First-principles data

Q: What does r2SCAN meta-GGA give for the (011) surface of ScCo₂Sn₂ in #59?
A: The surface energy is 1.24 J/m².